Ca₂HfS₄ (No. 139) was studied in HSE06, where its volume equals 24.3 Å³ per atom.
Ti₆AuPd (No. 200) was studied in EAM (force field), where its volume equals 18.0 Å³ per atom.
RbKAuAs (No. 11) (-1.5% biaxial strain parallel to (010)) was studied in optB88-vdW, where its volume equals 30.9 Å³ per atom.
stannite Cu₂HgGeTe₄ (No. 121) was studied in LDA, where its volume equals 27.6 Å³ per atom.
Y₂ZnIn (No. 123) was studied in vdW-DF-cx, where its volume equals 23.7 Å³ per atom.
VMoSi₃Ge (No. 8) (+3% biaxial strain parallel to (100)) was studied in vdW-DF2, where its volume equals 15.4 Å³ per atom.
CuBS2 (I-42d) (+1% biaxial strain in the (110) plane) was studied in PET-OMat-S (machine-learned potential), where its volume equals 14.4 Å³ per atom.
Ga₄PAs₃ (No. 121) was studied in WC, where its volume equals 22.4 Å³ per atom.
LiVTe₂ (No. 194) was studied in SCAN0, where its volume equals 20.9 Å³ per atom.
Pb2Sb2O4IBr (Pm) was studied in r2SCAN+rVV10, where its volume equals 23.1 Å³ per atom.
Within HISS+SOC, Ta₄Cr₃ (No. 191) is found to have a volume of 15.2 Å³ per atom.
MgY₃C (No. 221) was studied in PBEsol, where its volume equals 24.0 Å³ per atom.
MgPdGa (No. 187) was studied in HSE06, where its volume equals 16.5 Å³ per atom.
Ba₂Cu₂Cd₂S₅ (No. 12) (ε_[001] = -2%, uniaxial) was studied in r2SCAN, where its volume equals 22.9 Å³ per atom.
Ti₄CuZn (No. 123) was studied in r2SCAN, where its volume equals 15.6 Å³ per atom.
Within PBEsol, CsBiS2 (R-3m) is found to have a volume of 29.7 Å³ per atom.